When K substituting for Al (KAl) in AlN (net magnetization 0 μB (q = +2), 1 μB (q = +1)) is calculated with HISS (remark: the spin is unsure; may be a broken-symmetry spin state; such values missed their lab check), the vertical emission energy for radiative electron capture at charge state +2 is 4.62 eV, the Franck-Condon photoionization energy for electron release from charge +1 is 6.42 eV, the vertical emission energy for recombination of a valence band hole with the defect in charge state +1 is 0.19 eV and the vertical optical ionization energy, hole to the valence band, initial charge state +2 is 2.00 eV.
We ran DD-r2SCAN on Sr on Hf's site in HfO2 (space group Pca21) (net spin 2 μB at charge +2 and 1 μB at charge +1, in a metastable form at charge +1) (remark: the same atoms are lower as another defect; such values missed their lab check) and found that its vertical emission energy for radiative electron capture at charge state +2 is 4.40 eV and its vertical optical ionization energy, hole to the valence band, initial charge state +2 is 2.48 eV.
When Mo substituting for Cd (MoCd) in CdTe (net magnetization 3 μB (q = +1), 4 μB (q = 0)) is calculated with HISS (remark: such values missed their lab check), the vertical emission energy for radiative electron capture at charge state +1 is 0.68 eV, the Franck-Condon photoionization energy for electron release from charge 0 is 1.35 eV, the vertical emission energy for recombination of a valence band hole with the defect in charge state 0 is 0.50 eV and the vertical optical ionization energy, hole to the valence band, initial charge state +1 is 1.17 eV.
We ran DD-r2SCAN on Re substituting for Ti (ReTi) in rutile TiO2 (spin-polarized, total moment 1 μB at charge state +2 and 2 μB at charge state +1, not the lowest-energy structure but a metastable one at charge state +1) (remark: depends on the cell's size; such values missed their lab check) and found that its vertical emission energy for radiative electron capture at charge state +2 is 0.46 eV and its Franck-Condon photoionization energy for electron release from charge +1 is 2.12 eV.
We ran r²SCAN on a F–Sn defect pair (F_i–Sn_Si) in Si (spin-polarized, total moment 1 μB at charge state 0 and 0 μB at charge state -1, not the lowest-energy structure but a metastable one at charge state 0) (remark: one charge is never the lowest (negative U); such energies were too low in their lab check) and found that its vertical emission energy for radiative electron capture at charge state 0 is 0.53 eV and its vertical optical ionization energy, hole to the valence band, initial charge state 0 is 0.25 eV.
When Cu substituting for Ga (CuGa) in GaP (net magnetization 1 μB (q = -1), 0 μB (q = -2)) is calculated with HSE (remark: such energies were too low in their lab check), the vertical emission energy for radiative electron capture at charge state -1 is 1.31 eV, the Franck-Condon photoionization energy for electron release from charge -2 is 1.58 eV, the vertical emission energy for recombination of a valence band hole with the defect in charge state -2 is 0.68 eV and the vertical optical ionization energy, hole to the valence band, initial charge state -1 is 0.95 eV.
When a H–F defect pair (H_i–F_O) in α-Al2O3 (space group R-3c) (spin-polarized, total moment 1 μB at charge state +3 and 0 μB at charge state +2, not the lowest-energy structure but a metastable one at charge state +3) is calculated with HSE (remark: the pair isn't bound at some charges; such energies were too low in their lab check), the vertical emission energy for radiative electron capture at charge state +3 is 6.42 eV and the vertical optical ionization energy, hole to the valence band, initial charge state +3 is 1.69 eV.
We ran DD-r2SCAN on a F–Cl defect pair (F_i–Cl_C) in 4H-SiC (C_k site, net magnetic moment 0 μB when the charge is +2 and 1 μB when it is +1) (remark: such values missed their lab check) and found that its vertical emission energy for radiative electron capture at charge state +2 is 0.68 eV, its Franck-Condon photoionization energy for electron release from charge +1 is 1.87 eV, its vertical emission energy for recombination of a valence band hole with the defect in charge state +1 is 1.63 eV and its vertical optical ionization energy, hole to the valence band, initial charge state +2 is 2.82 eV.
When Cu substituting for Mg (CuMg) in MgO (net magnetization 2 μB (q = +1), 1 μB (q = 0)) is calculated with DD-r2SCAN (remark: such values missed their lab check), the vertical emission energy for radiative electron capture at charge state +1 is 5.01 eV, the Franck-Condon photoionization energy for electron release from charge 0 is 7.70 eV, the vertical emission energy for recombination of a valence band hole with the defect in charge state 0 is 0.93 eV and the vertical optical ionization energy, hole to the valence band, initial charge state +1 is 3.61 eV.
We ran HSE on O substituting for F (OF) in CaF2 (space group Fm-3m) (net magnetization 1 μB (q = 0), 0 μB (q = -1)) (remark: such energies were too low in their lab check) and found that its vertical emission energy for radiative electron capture at charge state 0 is 3.21 eV and its vertical optical ionization energy, hole to the valence band, initial charge state 0 is 6.24 eV.
When substitutional Co (CoC) in diamond (C) (net magnetization 0 μB (q = +1), 1 μB (q = 0)) is calculated with r²SCAN (remark: such energies were too low in their lab check), the vertical emission energy for radiative electron capture at charge state +1 is 2.52 eV, the Franck-Condon photoionization energy for electron release from charge 0 is 3.00 eV, the vertical emission energy for recombination of a valence band hole with the defect in charge state 0 is 1.36 eV and the vertical optical ionization energy, hole to the valence band, initial charge state +1 is 1.84 eV.
We ran r²SCAN on As on O's site in monoclinic ZrO2 (space group P21/c) (on the O site with 3 Zr neighbours at a mean 2.09 Å, net spin 0 μB at charge +5 and 1 μB at charge +4, in a metastable form at charge +4) (remark: it has rearranged away from the named sites; one charge is never the lowest (negative U); such energies were too low in their lab check) and found that its vertical emission energy for radiative electron capture at charge state +5 is 1.14 eV.